Computed values

Task: estimate the r2SCAN result for CoFe6Ni7 (P4/mmm) (at 1.5 GPa).
Answer: net spin moment 1.71 μB per atom

Q: What does PBEsol give for SrCo2O3 (Cmmm) (remark: doubtful)?
A: The net spin moment is 0.45 μB per atom.

Task: estimate the LDA result for VHf2SeS5 (Cm) (at 2 GPa).
Answer: net spin moment 0.11 μB per atom

Task: estimate the PBEsol result for AlFe$_{2}$Ir$_{2}$SnTi$_{2}$ (P$\bar{4}$m2, no. 115).
Answer: net spin moment 0.13 μB per atom

Q: What does HSE06 give for Sr2RhMnN (P4/mmm)?
A: The net spin moment is 0.91 μB per atom.

Task: estimate the HSE06 result for Ba2CuGe2O7 (P-421m).
Answer: net spin moment 0.08 μB per atom

Task: estimate the PBEsol+SOC result for Cl$_{6}$CuNiRb$_{2}$ (P$\bar{3}$m1, no. 164).
Answer: net spin moment 0.30 μB per atom

Task: estimate the HISS result for Mg3MnO4 (Cmmm) (on the lattice of Mg3CuO4).
Answer: net spin moment 0.62 μB per atom

Q: What does r2SCAN give for CrN$_{4}$NbTi$_{2}$ (C2/m, no. 12)?
A: The net spin moment is 0.26 μB per atom.

Task: estimate the mTASK result for Ge$_{2}$MnNd$_{2}$Re (P$\bar{4}$m2, no. 115) (remark: doubtful).
Answer: net spin moment 1.91 μB per atom

Task: estimate the r2SCAN result for FeHfNi$_{6}$ (P4/mmm, no. 123) (-1% uniaxial strain along [001]).
Answer: net spin moment 0.65 μB per atom

Q: What does r2SCAN-L give for BaVS3 (Pm-3m)?
A: The net spin moment is 0.19 μB per atom.

Task: estimate the optB88-vdW result for MnPt2Sb (I4/mmm).
Answer: net spin moment 1.00 μB per atom

In experiments on Fe (fcc, Fm-3m), the saturation moment per atom is 2.5 μB (film, metastable fcc, epitaxial, high-spin, lattice constant 3.65 A).
Q: What does PBEsol give for fcc Fe (Fm$\bar{3}$m, no. 225) (-0.5% uniaxial strain along [110])?
A: The net spin moment is 0.38 μB per atom.

Q: What does TM give for Eu2GeN2O2 (P-3m1)?
A: The net spin moment is 1.71 μB per atom.

Q: What does PBEsol give for CrSe$_{6}$Zr$_{3}$ (R$\bar{3}$, no. 148)?
A: The net spin moment is 0.29 μB per atom.

Q: What does PBEsol give for bunsenite (NiO) (+0.8% biaxial strain in the (001) plane) (remark: not the ground state)?
A: The net spin moment is 0.57 μB per atom.

Task: estimate the r2SCAN result for CrPt (P4/mmm, no. 123) (-3% uniaxial strain along [001], other dimensions held).
Answer: net spin moment 0.00 μB per atom

Q: What does PBEsol+SOC give for O$_{6}$RuSr$_{2}$Y (C2/m, no. 12)?
A: The net spin moment is 0.30 μB per atom.

Task: estimate the r2SCAN+SOC result for Fe2CoNi (P4/mmm).
Answer: net spin moment 1.97 μB per atom

Q: What does r2SCAN+D3(BJ) give for Cl$_{6}$Cr (P$\bar{3}$1m, no. 162) (on the lattice of MoCl6)?
A: The net spin moment is 0.00 μB per atom.

Task: estimate the WC result for AsMnPd$_{5}$ (P4/mmm, no. 123) (spins parallel).
Answer: net spin moment 0.63 μB per atom

Q: What does TM give for BIr$_{3}$Sm (Pm$\bar{3}$m, no. 221) (+1.5% biaxial strain in the (001) plane)?
A: The net spin moment is 1.00 μB per atom.

Q: What does PBEsol give for ZrCuAl (Imma) (remark: doubtful: two programs disagree under PBEsol)?
A: The net spin moment is 0.19 μB per atom.

Task: estimate the mBEEF result for Al$_{6}$Co$_{3}$Ni$_{2}$Rh (I4/mmm, no. 139).
Answer: net spin moment 0.21 μB per atom

Task: estimate the LDA+SOC result for UPdAs₂ (P4/nmm).
Answer: net spin moment 0.21 μB per atom

Task: estimate the PBEsol result for Mn5Si2 (C2/m).
Answer: net spin moment 0.26 μB per atom

Q: What does r2SCAN give for Ti2Cr2CN3 (Cmm2) (+1% uniaxial strain along [001])?
A: The net spin moment is 0.00 μB per atom.

Q: What does vdW-DF-cx give for HfFePd6 (P4/mmm) (-2.4% biaxial strain in the (001) plane)?
A: The net spin moment is 0.53 μB per atom.

Q: What does r2SCAN give for CoCr$_{8}$ (I4/mmm, no. 139) (+4.5% biaxial strain in the (001) plane, other dimensions held) (remark: doubtful)?
A: The net spin moment is 0.28 μB per atom.

Q: What does PBEsol give for Cl$_{6}$InMnV (P312, no. 149)?
A: The net spin moment is 0.78 μB per atom.

Q: What does r2SCAN give for Hf$_{2}$IrMn$_{3}$Ti$_{2}$ (Pmmm, no. 47) (remark: doubtful)?
A: The net spin moment is 0.18 μB per atom.